Calculated properties

amorphous 1:1:2 indium-gallium-zinc oxide, O atom (neighbours Zn at 1.98 Å (which has 4 O), Zn at 2.07 Å (4 O), In at 2.14 Å (6 O), In at 2.24 Å (5 O)), no defects, quench #6, broadening = 1 eV, energy calibrated to expt. ZnO peak / r²SCAN with half a core hole (remark: such values missed their lab check; a learned potential made the glass) / E_onset (O K-edge, σ = 0.25 Mb) 531.52 eV / spectral centroid Ec of the oxygen K-edge absorption in the range 528 to 548 eV 538.53 eV / 1st peak energy in O K-XANES (of 3 peaks) 533.5 eV / hν at the 2nd of 3 O K-edge absorption maxima 538.6 eV / energy position of peak 3 of 3 in the O K-edge absorption spectrum 547.1 eV